PET-OMat-S (machine-learned potential) run on Bi2 Ge1 S2 Te2, atomically thin sheet, uniaxial strain εyy = +0.8%, y in-plane and ⊥ shortest lattice vector (remark: without LO-TO splitting) finished: highest optical phonon frequency at Γ = 222 1/cm